| Formula | System | Functional | Remark | 0 K thermochemical limit for the reaction [eV] |
|---|---|---|---|---|
| gas-phase DEA pathway of LaCl2(NiPr2) with LaCl2⁻ as the ionic fragment and NiPr2 as the neutral fragment | - | r2SCAN-D4//ωB97X-D3(BJ) | not checked against measurements | 2.33 |
| gas-phase process W(CO)4·py + e⁻ → W(CO)4⁻ + py⁺ + e⁻ | py: pyridine | r2SCAN-D4//ωB97X-D3(BJ) | not checked against measurements | 8.48 |